{"formula": "Nb2ScZnN5", "sg": "R-3m", "xc": "r²SCAN", "volume [Å³/atom]": 11.8}
{"formula": "CoY2S5", "sg": "Pnnm", "xc": "r2SCAN+rVV10", "volume [Å³/atom]": 18.6}